First-principles data

crystal  space group  case  functional  remark  result  experimental value
Ga4SeS3  P1  -  HSE06+D3  -  volume 22.8 Å³ per atom  -
Au5NiBi  P4/mmm  -  HSE06  -  computed band gap 0.00 eV  -
Zr4CoN5  I4/m  treated as non-magnetic  r2SCAN+rVV10  doubtful: it includes the strain energy of another functional's geometry  energy relative to the ferromagnetic start 1393 meV per Co atom  -
CdBaPCl  R3m  -  PBEsol  -  formation energy -1.17 eV per atom  -
Ga2CdZnBa  Imm2  -  PBEsol  -  volume 22.7 Å³ per atom  -
RuMo8  I4/mmm  -  optB88-vdW  doubtful: it includes the strain energy of another functional's geometry  formation energy 0.07 eV per atom  -
Zn5MgS3Te3  P3m1  [11-20] axis strained uniaxially by +1.5%  HSE06@PBE  -  computed smallest direct gap 1.256 eV  -
TiO2  P6222  -  HSE06  -  computed smallest direct gap 5.199 eV  TiO2 (anatase, I41/amd): smallest direct gap = 3.5 eV
ordered RbZnP0.5As0.5  P3m1  -  PBEsol  -  volume 29.1 Å³ per atom  -
ordered Mg0.5Zn0.5Ge0.5Si0.5As2  I-4  [110] axis strained uniaxially by +2.4%  r²SCAN  -  computed band gap 1.21 eV  -
In3Ga2P2Sb3  R3m  -  PET-OMat-S (machine-learned potential)  -  lowest optical phonon at the zone centre (negative if imaginary) 27.43 cm⁻¹  -
In2Si2O7  Fd-3m  -1% biaxial strain in the (001) plane  PBEsol  -  energy relative to the unstrained cell 3.203 meV/atom; mean in-plane stress, positive in tension -5.014 GPa  -
W3S2Se2Te2  P3m1  8% unlike-species pairs, P3m1 ordering  PET-OMAD-S+D3(BJ) (machine-learned potential)  -  energy relative to the P3m1 order with 0% unlike pairs -6.792 meV/atom  -
SnNiCo  F-43m  -  PET-OMat-S (machine-learned potential)  not the ground state  formation energy 0.14 eV per atom  -
Zr2Mn2CGe2  I4/mmm  -  PBEsol  -  lattice constant a 3.805 Å; lattice constant c 13.64 Å; density 7.561 g/cm³; mean distance to the nearest neighbour 2.206 Å  -
SiTe2  Pa-3  -  optB86b-vdW  -  density of states within about 0.4 eV of the Fermi level 0.593 states/eV per atom  -
Cr5B3  I4/mcm  -  optB88-vdW  -  density of states within about 0.4 eV of the Fermi level 0.804 states/eV per atom  -
ZnHg2Cd3Se6  P3m1  constrained to the Cd3Hg2ZnS6 lattice  Stillinger-Weber (force field)  -  bulk modulus 78 GPa  -
HgZn4As3  R-3m  on the lattice of NaZn4As3  PBEsol  -  mean distance to the nearest neighbour 2.561 Å; mean distance from the Hg site to its 6 nearest neighbours 3.025 Å  -
In6GaP7  R3  -  HSE06  -  volume 24.8 Å³ per atom  -
CuAlS2  R-3m  constrained to the ScCuS2 lattice  mBEEF  -  mean electron effective mass 0.42 electron masses  unstrained CuAlS2 (I-42d): electron mass = 0.12 m_e (single crystal, exciton reflectivity analysis)
Rb3ClBr2  P-3m1  constrained to the Cs3ClBr2 lattice  evGW0@r2SCAN  -  computed band gap 7.37 eV  -
ReF6  R-3  -  rVV10  -  net magnetic moment 0.14 μB per atom  -
PdSi  Pm-3m  -  RPA@r2SCAN  -  energy relative to the Pnma structure 294.2 meV/atom  -
TlMoOCl4  C2  [001] axis strained uniaxially by +1%  HSE06  -  computed band gap 1.69 eV  -
AuSr2LiO4  P4/mmm  under biaxial strain of +2% in the (001) plane  PBEsol  -  mean electron effective mass 0.99 electron masses  -
Ti4Ru5Al  P4/mmm  -  PBEsol+DMFT  -  largest lasting moment of a d shell in the paramagnet 0.047 μB; largest instantaneous moment of a d shell 1.561 μB; mass enhancement of the quasiparticles 1.094  -
GaCoRuNb  F-43m  constrained to the NbRuCoAl lattice  PBEsol  -  computed band gap 0.00 eV  -
Hf3Rh4Ni  P4/mmm  -  LDA  doubtful: the average over energy may be far from the value at the Fermi level itself, and can even change the other way  density of states within about 0.2 eV of the Fermi level 0.424 states/eV per atom  -
ordered Ga0.75Al0.25P0.25Sb0.75  Pmm2  -  PET-MAD-S 1.6 (machine-learned potential)  -  formation energy -0.29 eV per atom  -
ordered PbS0.25Se0.25Te0.5  Fmmm  -  HSE06  -  volume 31.2 Å³ per atom  -
Al2La6NO  Fm-3m  under biaxial strain of -3% in the (110) plane  PBEsol  -  computed band gap 0.00 eV  -